First-principles data

A Zn atom (bonded to 4 O and 1 H; to 4 O without the defect; 1.84 Å from the defect) at interstitial H (charge -1; as H on metal; nearest metals Ga at 1.6 Å, Zn at 1.8 Å, Zn at 2.5 Å, Ga at 2.6 Å and Zn at 2.7 Å) in amorphous InGaZnO4 (cooled at 3 K/ps) was studied in LAK on r2SCAN geometries (remark: such values missed their lab check; a learned potential made the glass; usually not the lowest form at this charge), where its ⁶⁷Zn quadrupolar coupling constant C_Q equals 15.6 MHz.

A Zn atom (bonded to 4 O; 3.84 Å from the defect) at an O vacancy (charge +2; the missing O was bonded to 1 In, 1 Ga and 2 Zn; nearest metals Zn at 1.9 Å, Ga at 2.0 Å, In at 2.0 Å, Zn at 2.7 Å and Zn at 3.7 Å) in amorphous In-Ga-Zn-O (In:Ga:Zn = 2:1:1) was studied in r2SCAN (remark: such values missed their lab check; a learned potential made the glass; includes a lasting rearrangement of the glass), where its ⁶⁷Zn quadrupolar coupling constant C_Q equals -12.2 MHz and its asymmetry parameter η of the electric field gradient tensor equals 0.62.

A Zn atom (bonded to 4 O; 3.82 Å from the defect) at interstitial H (charge +1; as a hydroxyl; nearest metals Ga at 2.4 Å, Zn at 2.4 Å, Zn at 2.4 Å, Zn at 2.7 Å and Zn at 2.9 Å) in amorphous ternary oxide containing gallium and zinc in a mole ratio of 1 to 2 was studied in LAK on r2SCAN geometries (remark: such values missed their lab check; a learned potential made the glass; includes a lasting rearrangement of the glass), where its ⁶⁷Zn quadrupolar coupling constant C_Q equals 30.8 MHz.

A Zn atom (bonded to 4 O at 1.93 to 2.06 Å) in amorphous In-Ga-Zn-O (In:Ga:Zn = 1:1:4) (no defects, quench #4) was studied in r2SCAN (remark: such values missed their lab check; a learned potential made the glass), where its ⁶⁷Zn quadrupolar coupling constant C_Q equals -19.6 MHz and its asymmetry parameter η of the electric field gradient tensor equals 0.61.

Within LAK on r2SCAN geometries, a Zn atom (bonded to 4 O; 3.04 Å from the defect) at interstitial H (charge -1; as a hydroxyl; nearest metals Zn at 2.0 Å, In at 2.4 Å, In at 2.7 Å, In at 2.7 Å and In at 3.0 Å) in amorphous ternary oxide containing indium and zinc in a mole ratio of 1 to 1 (remark: such values missed their lab check; a learned potential made the glass; metals trap two of the electrons, and in HSE06 such forms are almost never as stable as charge +1) is found to have a ⁶⁷Zn quadrupolar coupling constant C_Q of 36.0 MHz.

Within r2SCAN, a Zn atom (bonded to 4 O; 2.57 Å from the defect) at interstitial H (charge +1; as a hydroxyl; nearest metals Ga at 2.5 Å, Zn at 2.6 Å, Zn at 2.6 Å, Ga at 2.7 Å and In at 2.7 Å) in amorphous In-Ga-Zn-O (In:Ga:Zn = 1:1:2) (remark: such values missed their lab check; a learned potential made the glass; the sign means little, as η is near 1) is found to have a ⁶⁷Zn quadrupolar coupling constant C_Q of 12.4 MHz and an asymmetry parameter η of the electric field gradient tensor of 0.94.

Within r2SCAN, a Zn atom (bonded to 4 O; 3.82 Å from the defect) at an O vacancy (charge +2; the missing O was bonded to 1 In and 3 Zn; nearest metals In at 2.1 Å, Zn at 2.3 Å, Zn at 2.7 Å, Zn at 3.1 Å and Zn at 3.2 Å) in amorphous ternary oxide containing indium and zinc in a mole ratio of 1 to 3 (remark: such values missed their lab check; a learned potential made the glass) is found to have a ⁶⁷Zn quadrupolar coupling constant C_Q of 16.1 MHz and an asymmetry parameter η of the electric field gradient tensor of 0.08.

Within LAK on r2SCAN geometries, a Zn atom (bonded to 4 O; 3.88 Å from the defect) at an O vacancy (charge 0; the missing O was bonded to 4 Zn; nearest metals Zn at 1.4 Å, Zn at 1.7 Å, Zn at 2.1 Å, Zn at 2.5 Å and Zn at 3.6 Å) in amorphous ternary oxide containing indium and zinc in a mole ratio of 1 to 5 (remark: such values missed their lab check; a learned potential made the glass; the sign means little, as η is near 1) is found to have a ⁶⁷Zn quadrupolar coupling constant C_Q of -8.6 MHz.

A Zn atom (bonded to 4 O at 1.93 to 2.11 Å) in amorphous In-Ga-Zn-O (In:Ga:Zn = 3:1:2) (no defects, quench #7) was studied in r2SCAN (remark: such values missed their lab check; a learned potential made the glass), where its ⁶⁷Zn quadrupolar coupling constant C_Q equals -20.3 MHz and its asymmetry parameter η of the electric field gradient tensor equals 0.86.

A Zn atom (bonded to 4 O; 3.93 Å from the defect) at an O vacancy holding one H (charge +1; as H on metal; the missing O was bonded to 1 Ga and 2 Zn; nearest metals Ga at 1.9 Å, Zn at 2.0 Å, Zn at 2.6 Å, Zn at 2.8 Å and Zn at 2.9 Å) in amorphous ternary oxide containing gallium and zinc in a mole ratio of 1 to 5 was studied in HSE06 on r2SCAN geometries (remark: such values missed their lab check; a learned potential made the glass; includes a lasting rearrangement of the glass), where its ⁶⁷Zn quadrupolar coupling constant C_Q equals 28.0 MHz.

Within LAK on r2SCAN geometries, a Zn atom (bonded to 4 O; 2.55 Å from the defect) at an O vacancy holding one H (charge -1; as H on metal; the missing O was bonded to 1 In, 1 Ga and 2 Zn; nearest metals In at 1.4 Å, In at 2.1 Å, In at 2.1 Å, Zn at 3.0 Å and Ga at 3.4 Å) in amorphous In-Ga-Zn-O (In:Ga:Zn = 4:2:3) (remark: such values missed their lab check; a learned potential made the glass; metals trap two of the electrons, and in HSE06 such forms are almost never as stable as charge +1) is found to have a ⁶⁷Zn quadrupolar coupling constant C_Q of 46.8 MHz.

Within HSE06 on r2SCAN geometries, a Zn atom (bonded to 4 O; 3.50 Å from the defect) (the higher in coupling of 2 such) at an O vacancy holding one H (charge -1; as H on metal; the missing O was bonded to 3 Ga; nearest metals Ga at 1.4 Å, In at 2.1 Å, Zn at 2.4 Å, Ga at 3.3 Å and Ga at 3.4 Å) in amorphous In-Ga-Zn-O (In:Ga:Zn = 1:3:2) (remark: such values missed their lab check; a learned potential made the glass; metals trap two of the electrons, and in HSE06 such forms are almost never as stable as charge +1; the sign means little, as η is near 1) is found to have a ⁶⁷Zn quadrupolar coupling constant C_Q of 30.2 MHz.